Computed values

When Sr2ScOsO6 in P4/mmm, #123 is calculated with r²SCAN, the magnetization M is 0.00 μB per atom.

When NaBaTaReO6 in F-43m, #216 is calculated with r²SCAN, the magnetization M is 0.00 μB per atom.

When Ce2CdSb4 in P-4m2, #115 is calculated with r²SCAN, the magnetization M is 0.00 μB per atom.

We ran r2SCAN+rVV10 on Cs3Cu2Br5 in Cmcm, #63 and found that its magnetization M is 0.00 μB per atom.

When TlBi2O4I in P4/mmm, #123 is calculated with vdW-DF-cx, the magnetization M is 0.00 μB per atom.

We ran r²SCAN on TmHf4Ni5 in Cmmm, #65 (remark: 4f moments left out) and found that its magnetization M is 0.00 μB per atom.

We ran rev-vdW-DF2 on AgAuCl4 in P4/mbm, #127 and found that its magnetization M is 0.00 μB per atom.

We ran r2SCAN+rVV10 on eta-Hf3N2 and found that its magnetization M is 0.00 μB per atom.

When Lu4B2O9 in P21/c is calculated with PBE0, the magnetization M is 0.00 μB per atom.

When Lu4Ir9Ge4 in I4/mmm is calculated with PBE, the magnetization M is 0.00 μB per atom.

When Cs2Cd2In in I4/mmm is calculated with r²SCAN, the magnetization M is 0.00 μB per atom.

When Fe3RuSi4 in Im-3m, #229 is calculated with r²SCAN, the magnetization M is 0.00 μB per atom.

We ran r²SCAN on Li2YScO4 in I-4m2, #119 and found that its magnetization M is 0.00 μB per atom.

When Ta2Ni2BP in Pmc21, #26 is calculated with PBE, the magnetization M is 0.00 μB per atom.

When MgP2 in Pna21, #33 is calculated with r²SCAN, the magnetization M is 0.00 μB per atom.

When Ni3Fe2TiO8 in P4332, #212 is calculated with r2SCAN+U (remark: the magnetic order is undecided), the magnetization M is 0.29 μB per atom. When Ni1.5FeTi0.5O4 (alloy, spinel, Fd-3m) is measured, the saturation moment per atom is 0.207 μB (from measurements above 20 K).

We ran r²SCAN on K2FeVS4 in P4222, #93 and found that its magnetization M is 0.00 μB per atom.

We ran r²SCAN on Ba3SrB8O16 in P2 and found that its magnetization M is 0.00 μB per atom.

When Fe5O4(PO4)2 in P-1 is calculated with r2SCAN+U, the magnetization M is 0.00 μB per atom.

When Co2MnF6 in Cm, #8 is calculated with r2SCAN+U, the magnetization M is 0.56 μB per atom.

When Zn3H2Cl4 in Fdd2 is calculated with r²SCAN, the magnetization M is 0.00 μB per atom.

When Sc2Rh6B in Fm-3m, #225 is calculated with PBE, the magnetization M is 0.00 μB per atom.

We ran r²SCAN on HgPt2S3 in P-3m1, #164 and found that its magnetization M is 0.00 μB per atom.

We ran r2SCAN+D4 on V4Se5S4I4 in P4/nmm and found that its magnetization M is 0.00 μB per atom.

When Ag3VO4 in R-3, #148 is calculated with r²SCAN, the magnetization M is 0.00 μB per atom.

When BaLa3Cr3TiO12 in Pmmm, #47 is calculated with r2SCAN+U, the magnetization M is 0.00 μB per atom.

When Nb2NiB2 in P4/mbm, #127 is calculated with r²SCAN, the magnetization M is 0.00 μB per atom.

We ran r2SCAN+rVV10 on chalcopyrite TlAgSe2 in I-42d, #122 and found that its magnetization M is 0.00 μB per atom.

We ran r²SCAN on HfPtSn in F-43m, #216 and found that its magnetization M is 0.00 μB per atom.

When Cr2PtAu in Cmmm, #65 is calculated with PBE, the magnetization M is 0.00 μB per atom.

We ran PBE on Ir4ZnB3 in Amm2, #38 and found that its magnetization M is 0.00 μB per atom.

We ran r²SCAN on NaHf2N3 in I4/mmm, #139 and found that its magnetization M is 0.00 μB per atom.